MACE-MPA-0 (machine-learned potential) gives a substitutional vanadium impurity at the Y site (site 2 of 2) in YSi₃ in I4/mmm (1 in 8) a substitution energy E_sub of 2.62 eV.
HSE06 gives a substitutional Cd impurity at the Ga site in Y₂Ir₃GaSi₄ in P-4m2 (1 in 4) a substitution energy E_sub of 0.71 eV.